Computed values

With scalar-relativistic r2SCAN, we obtain for an isolated pair of neutral Ga and Ba atoms (lowest electronic state found, classical scattering by the repulsive part of the potential, Ga striking Ba at rest, by laboratory energy) (remark: not checked against measurements) a nuclear stopping cross section per target atom at a projectile energy of 151 eV of 331 eV Å², a nuclear stopping cross section per target atom at a projectile energy of 452 eV of 608 eV Å², a nuclear stopping cross section per target atom at a projectile energy of 1508 eV of 1130 eV Å² and a nuclear stopping cross section per target atom at a projectile energy of 4523 eV of 1780 eV Å².

Calculations on a free pair of neutral calcium and tin atoms (lab energies for Ca on stationary Sn, classical scattering off the repulsive wall of the lowest electronic state found) with scalar-relativistic r2SCAN (remark: not checked against measurements) yield a nuclear stopping cross section per target atom at a projectile energy of 134 eV of 237 eV Å², a nuclear stopping cross section per target atom at a projectile energy of 401 eV of 417 eV Å², a nuclear stopping cross section per target atom at a projectile energy of 1338 eV of 716 eV Å² and a nuclear stopping cross section per target atom at a projectile energy of 4013 eV of 1070 eV Å².

Calculations on a free pair of neutral magnesium and cadmium atoms (lab energies for Mg on stationary Cd, classical scattering off the repulsive wall of the lowest electronic state found) with scalar-relativistic r2SCAN (remark: not checked against measurements) yield a nuclear stopping cross section per target atom at a projectile energy of 122 eV of 131 eV Å², a nuclear stopping cross section per target atom at a projectile energy of 365 eV of 236 eV Å², a nuclear stopping cross section per target atom at a projectile energy of 1216 eV of 386 eV Å² and a nuclear stopping cross section per target atom at a projectile energy of 3649 eV of 552 eV Å².

Calculations on a free pair of neutral beryllium and palladium atoms (lab energies for Be on stationary Pd, classical scattering off the repulsive wall of the lowest electronic state found) with scalar-relativistic r2SCAN (remark: not checked against measurements) yield a nuclear stopping cross section per target atom at a projectile energy of 108 eV of 34.2 eV Å², a nuclear stopping cross section per target atom at a projectile energy of 325 eV of 57.2 eV Å², a nuclear stopping cross section per target atom at a projectile energy of 1085 eV of 85.0 eV Å² and a nuclear stopping cross section per target atom at a projectile energy of 3254 eV of 108 eV Å².

With scalar-relativistic r2SCAN, we obtain for a free pair of neutral carbon and indium atoms (lab energies for In on stationary C, classical scattering off the repulsive wall of the lowest electronic state found) (remark: not checked against measurements) a nuclear stopping cross section per target atom at a projectile energy of 1056 eV of 485 eV Å², a nuclear stopping cross section per target atom at a projectile energy of 3168 eV of 834 eV Å², a nuclear stopping cross section per target atom at a projectile energy of 10559 eV of 1350 eV Å² and a nuclear stopping cross section per target atom at a projectile energy of 31678 eV of 1770 eV Å².

With scalar-relativistic r2SCAN, we obtain for a free pair of neutral palladium and tellurium atoms (lab energies for Pd on stationary Te, classical scattering off the repulsive wall of the lowest electronic state found) (remark: not checked against measurements) a nuclear stopping cross section per target atom at a projectile energy of 183 eV of 484 eV Å², a nuclear stopping cross section per target atom at a projectile energy of 550 eV of 960 eV Å², a nuclear stopping cross section per target atom at a projectile energy of 1834 eV of 1800 eV Å² and a nuclear stopping cross section per target atom at a projectile energy of 5502 eV of 2950 eV Å².

Calculations on a free pair of neutral strontium and tungsten atoms (lab energies for W on stationary Sr, classical scattering off the repulsive wall of the lowest electronic state found) with scalar-relativistic r2SCAN (remark: not checked against measurements) yield a nuclear stopping cross section per target atom at a projectile energy of 310 eV of 681 eV Å², a nuclear stopping cross section per target atom at a projectile energy of 929 eV of 1320 eV Å², a nuclear stopping cross section per target atom at a projectile energy of 3098 eV of 2500 eV Å² and a nuclear stopping cross section per target atom at a projectile energy of 9294 eV of 4150 eV Å².

With scalar-relativistic r2SCAN, we obtain for a free pair of neutral rhenium and lead atoms (lab energies for Re on stationary Pb, classical scattering off the repulsive wall of the lowest electronic state found) (remark: not checked against measurements) a nuclear stopping cross section per target atom at a projectile energy of 190 eV of 572 eV Å², a nuclear stopping cross section per target atom at a projectile energy of 570 eV of 1120 eV Å², a nuclear stopping cross section per target atom at a projectile energy of 1899 eV of 2200 eV Å² and a nuclear stopping cross section per target atom at a projectile energy of 5696 eV of 3840 eV Å².

With scalar-relativistic r2SCAN, we obtain for a free pair of neutral molybdenum and hafnium atoms (lab energies for Mo on stationary Hf, classical scattering off the repulsive wall of the lowest electronic state found) (remark: not checked against measurements) a nuclear stopping cross section per target atom at a projectile energy of 154 eV of 324 eV Å², a nuclear stopping cross section per target atom at a projectile energy of 461 eV of 658 eV Å², a nuclear stopping cross section per target atom at a projectile energy of 1538 eV of 1300 eV Å² and a nuclear stopping cross section per target atom at a projectile energy of 4613 eV of 2200 eV Å².

With scalar-relativistic r2SCAN, we obtain for a free pair of neutral silver and tantalum atoms (lab energies for Ta on stationary Ag, classical scattering off the repulsive wall of the lowest electronic state found) (remark: not checked against measurements) a nuclear stopping cross section per target atom at a projectile energy of 268 eV of 634 eV Å², a nuclear stopping cross section per target atom at a projectile energy of 803 eV of 1250 eV Å², a nuclear stopping cross section per target atom at a projectile energy of 2677 eV of 2470 eV Å² and a nuclear stopping cross section per target atom at a projectile energy of 8032 eV of 4210 eV Å².

With scalar-relativistic r2SCAN, we obtain for a free pair of neutral xenon and rhenium atoms (lab energies for Re on stationary Xe, classical scattering off the repulsive wall of the lowest electronic state found) (remark: not checked against measurements) a nuclear stopping cross section per target atom at a projectile energy of 242 eV of 694 eV Å², a nuclear stopping cross section per target atom at a projectile energy of 725 eV of 1350 eV Å², a nuclear stopping cross section per target atom at a projectile energy of 2418 eV of 2560 eV Å² and a nuclear stopping cross section per target atom at a projectile energy of 7255 eV of 4310 eV Å².

Calculations on a free pair of neutral selenium and silver atoms (lab energies for Se on stationary Ag, classical scattering off the repulsive wall of the lowest electronic state found) with scalar-relativistic r2SCAN (remark: not checked against measurements) yield a nuclear stopping cross section per target atom at a projectile energy of 173 eV of 380 eV Å², a nuclear stopping cross section per target atom at a projectile energy of 520 eV of 745 eV Å², a nuclear stopping cross section per target atom at a projectile energy of 1732 eV of 1390 eV Å² and a nuclear stopping cross section per target atom at a projectile energy of 5196 eV of 2170 eV Å².

Calculations on a free pair of neutral sodium and hafnium atoms (lab energies for Hf on stationary Na, classical scattering off the repulsive wall of the lowest electronic state found) with scalar-relativistic r2SCAN (remark: not checked against measurements) yield a nuclear stopping cross section per target atom at a projectile energy of 876 eV of 635 eV Å², a nuclear stopping cross section per target atom at a projectile energy of 2629 eV of 1100 eV Å², a nuclear stopping cross section per target atom at a projectile energy of 8764 eV of 1890 eV Å² and a nuclear stopping cross section per target atom at a projectile energy of 26292 eV of 2850 eV Å².

Calculations on a free pair of neutral phosphorus and krypton atoms (lab energies for P on stationary Kr, classical scattering off the repulsive wall of the lowest electronic state found) with scalar-relativistic r2SCAN (remark: not checked against measurements) yield a nuclear stopping cross section per target atom at a projectile energy of 137 eV of 213 eV Å², a nuclear stopping cross section per target atom at a projectile energy of 411 eV of 363 eV Å², a nuclear stopping cross section per target atom at a projectile energy of 1370 eV of 579 eV Å² and a nuclear stopping cross section per target atom at a projectile energy of 4109 eV of 813 eV Å².

Calculations on a free pair of neutral argon and rhodium atoms (lab energies for Ar on stationary Rh, classical scattering off the repulsive wall of the lowest electronic state found) with scalar-relativistic r2SCAN (remark: not checked against measurements) yield a nuclear stopping cross section per target atom at a projectile energy of 139 eV of 215 eV Å², a nuclear stopping cross section per target atom at a projectile energy of 416 eV of 400 eV Å², a nuclear stopping cross section per target atom at a projectile energy of 1388 eV of 719 eV Å² and a nuclear stopping cross section per target atom at a projectile energy of 4165 eV of 1050 eV Å².

Calculations on a free pair of neutral sulfur and iridium atoms (lab energies for S on stationary Ir, classical scattering off the repulsive wall of the lowest electronic state found) with scalar-relativistic r2SCAN (remark: not checked against measurements) yield a nuclear stopping cross section per target atom at a projectile energy of 117 eV of 112 eV Å², a nuclear stopping cross section per target atom at a projectile energy of 350 eV of 218 eV Å², a nuclear stopping cross section per target atom at a projectile energy of 1167 eV of 393 eV Å² and a nuclear stopping cross section per target atom at a projectile energy of 3500 eV of 604 eV Å².

Calculations on an isolated pair of neutral B and Cl atoms (lowest electronic state found, classical scattering by the repulsive part of the potential, Cl striking B at rest, by laboratory energy) with scalar-relativistic r2SCAN (remark: not checked against measurements) yield a nuclear stopping cross section per target atom at a projectile energy of 428 eV of 301 eV Å², a nuclear stopping cross section per target atom at a projectile energy of 1284 eV of 441 eV Å², a nuclear stopping cross section per target atom at a projectile energy of 4279 eV of 580 eV Å² and a nuclear stopping cross section per target atom at a projectile energy of 12838 eV of 631 eV Å².

Calculations on a free pair of neutral nitrogen and vanadium atoms (lab energies for V on stationary N, classical scattering off the repulsive wall of the lowest electronic state found) with scalar-relativistic r2SCAN (remark: not checked against measurements) yield a nuclear stopping cross section per target atom at a projectile energy of 464 eV of 298 eV Å², a nuclear stopping cross section per target atom at a projectile energy of 1391 eV of 536 eV Å², a nuclear stopping cross section per target atom at a projectile energy of 4637 eV of 833 eV Å² and a nuclear stopping cross section per target atom at a projectile energy of 13911 eV of 1010 eV Å².

Calculations on a free pair of neutral lanthanum and platinum atoms (lab energies for La on stationary Pt, classical scattering off the repulsive wall of the lowest electronic state found) with scalar-relativistic r2SCAN (remark: not checked against measurements) yield a nuclear stopping cross section per target atom at a projectile energy of 171 eV of 454 eV Å², a nuclear stopping cross section per target atom at a projectile energy of 514 eV of 937 eV Å², a nuclear stopping cross section per target atom at a projectile energy of 1712 eV of 1880 eV Å² and a nuclear stopping cross section per target atom at a projectile energy of 5136 eV of 3190 eV Å².

Calculations on a free pair of neutral nickel and mercury atoms (lab energies for Ni on stationary Hg, classical scattering off the repulsive wall of the lowest electronic state found) with scalar-relativistic r2SCAN (remark: not checked against measurements) yield a nuclear stopping cross section per target atom at a projectile energy of 129 eV of 208 eV Å², a nuclear stopping cross section per target atom at a projectile energy of 388 eV of 398 eV Å², a nuclear stopping cross section per target atom at a projectile energy of 1293 eV of 748 eV Å² and a nuclear stopping cross section per target atom at a projectile energy of 3878 eV of 1260 eV Å².

With scalar-relativistic r2SCAN, we obtain for a free pair of neutral neon and silver atoms (lab energies for Ag on stationary Ne, classical scattering off the repulsive wall of the lowest electronic state found) (remark: not checked against measurements) a nuclear stopping cross section per target atom at a projectile energy of 635 eV of 558 eV Å², a nuclear stopping cross section per target atom at a projectile energy of 1904 eV of 976 eV Å², a nuclear stopping cross section per target atom at a projectile energy of 6345 eV of 1620 eV Å² and a nuclear stopping cross section per target atom at a projectile energy of 19036 eV of 2280 eV Å².

Calculations on a free pair of neutral sodium and molybdenum atoms (lab energies for Mo on stationary Na, classical scattering off the repulsive wall of the lowest electronic state found) with scalar-relativistic r2SCAN (remark: not checked against measurements) yield a nuclear stopping cross section per target atom at a projectile energy of 517 eV of 561 eV Å², a nuclear stopping cross section per target atom at a projectile energy of 1552 eV of 932 eV Å², a nuclear stopping cross section per target atom at a projectile energy of 5174 eV of 1540 eV Å² and a nuclear stopping cross section per target atom at a projectile energy of 15521 eV of 2160 eV Å².

Calculations on a free pair of neutral strontium and lanthanum atoms (lab energies for Sr on stationary La, classical scattering off the repulsive wall of the lowest electronic state found) with scalar-relativistic r2SCAN (remark: not checked against measurements) yield a nuclear stopping cross section per target atom at a projectile energy of 163 eV of 451 eV Å², a nuclear stopping cross section per target atom at a projectile energy of 489 eV of 828 eV Å², a nuclear stopping cross section per target atom at a projectile energy of 1631 eV of 1470 eV Å² and a nuclear stopping cross section per target atom at a projectile energy of 4892 eV of 2350 eV Å².

Calculations on a free pair of neutral copper and arsenic atoms (lab energies for Cu on stationary As, classical scattering off the repulsive wall of the lowest electronic state found) with scalar-relativistic r2SCAN (remark: not checked against measurements) yield a nuclear stopping cross section per target atom at a projectile energy of 185 eV of 329 eV Å², a nuclear stopping cross section per target atom at a projectile energy of 554 eV of 636 eV Å², a nuclear stopping cross section per target atom at a projectile energy of 1848 eV of 1170 eV Å² and a nuclear stopping cross section per target atom at a projectile energy of 5545 eV of 1780 eV Å².

With scalar-relativistic r2SCAN, we obtain for an isolated pair of neutral Mg and Lu atoms (lowest electronic state found, classical scattering by the repulsive part of the potential, Lu striking Mg at rest, by laboratory energy) (remark: not checked against measurements) a nuclear stopping cross section per target atom at a projectile energy of 820 eV of 670 eV Å², a nuclear stopping cross section per target atom at a projectile energy of 2460 eV of 1150 eV Å², a nuclear stopping cross section per target atom at a projectile energy of 8199 eV of 1960 eV Å² and a nuclear stopping cross section per target atom at a projectile energy of 24596 eV of 2960 eV Å².

Calculations on a free pair of neutral iodine and osmium atoms (lab energies for Os on stationary I, classical scattering off the repulsive wall of the lowest electronic state found) with scalar-relativistic r2SCAN (remark: not checked against measurements) yield a nuclear stopping cross section per target atom at a projectile energy of 250 eV of 692 eV Å², a nuclear stopping cross section per target atom at a projectile energy of 750 eV of 1370 eV Å², a nuclear stopping cross section per target atom at a projectile energy of 2499 eV of 2620 eV Å² and a nuclear stopping cross section per target atom at a projectile energy of 7497 eV of 4420 eV Å².

With scalar-relativistic r2SCAN, we obtain for an isolated pair of neutral Ge and Au atoms (lowest electronic state found, classical scattering by the repulsive part of the potential, Ge striking Au at rest, by laboratory energy) (remark: not checked against measurements) a nuclear stopping cross section per target atom at a projectile energy of 137 eV of 255 eV Å², a nuclear stopping cross section per target atom at a projectile energy of 411 eV of 504 eV Å², a nuclear stopping cross section per target atom at a projectile energy of 1369 eV of 948 eV Å² and a nuclear stopping cross section per target atom at a projectile energy of 4106 eV of 1580 eV Å².

With scalar-relativistic r2SCAN, we obtain for a free pair of neutral argon and tantalum atoms (lab energies for Ar on stationary Ta, classical scattering off the repulsive wall of the lowest electronic state found) (remark: not checked against measurements) a nuclear stopping cross section per target atom at a projectile energy of 122 eV of 156 eV Å², a nuclear stopping cross section per target atom at a projectile energy of 366 eV of 284 eV Å², a nuclear stopping cross section per target atom at a projectile energy of 1221 eV of 503 eV Å² and a nuclear stopping cross section per target atom at a projectile energy of 3662 eV of 779 eV Å².

With scalar-relativistic r2SCAN, we obtain for a free pair of neutral antimony and mercury atoms (lab energies for Sb on stationary Hg, classical scattering off the repulsive wall of the lowest electronic state found) (remark: not checked against measurements) a nuclear stopping cross section per target atom at a projectile energy of 161 eV of 443 eV Å², a nuclear stopping cross section per target atom at a projectile energy of 482 eV of 883 eV Å², a nuclear stopping cross section per target atom at a projectile energy of 1607 eV of 1710 eV Å² and a nuclear stopping cross section per target atom at a projectile energy of 4821 eV of 2870 eV Å².

With scalar-relativistic r2SCAN, we obtain for a free pair of neutral lithium and barium atoms (lab energies for Ba on stationary Li, classical scattering off the repulsive wall of the lowest electronic state found) (remark: not checked against measurements) a nuclear stopping cross section per target atom at a projectile energy of 2079 eV of 480 eV Å², a nuclear stopping cross section per target atom at a projectile energy of 6236 eV of 728 eV Å², a nuclear stopping cross section per target atom at a projectile energy of 20788 eV of 1010 eV Å² and a nuclear stopping cross section per target atom at a projectile energy of 62363 eV of 1200 eV Å².

Calculations on a free pair of neutral fluorine and aluminum atoms (lab energies for Al on stationary F, classical scattering off the repulsive wall of the lowest electronic state found) with scalar-relativistic r2SCAN (remark: not checked against measurements) yield a nuclear stopping cross section per target atom at a projectile energy of 242 eV of 248 eV Å², a nuclear stopping cross section per target atom at a projectile energy of 726 eV of 387 eV Å², a nuclear stopping cross section per target atom at a projectile energy of 2420 eV of 533 eV Å² and a nuclear stopping cross section per target atom at a projectile energy of 7261 eV of 635 eV Å².

Calculations on a free pair of neutral carbon and hafnium atoms (lab energies for Hf on stationary C, classical scattering off the repulsive wall of the lowest electronic state found) with scalar-relativistic r2SCAN (remark: not checked against measurements) yield a nuclear stopping cross section per target atom at a projectile energy of 1586 eV of 478 eV Å², a nuclear stopping cross section per target atom at a projectile energy of 4758 eV of 872 eV Å², a nuclear stopping cross section per target atom at a projectile energy of 15861 eV of 1450 eV Å² and a nuclear stopping cross section per target atom at a projectile energy of 47582 eV of 2040 eV Å².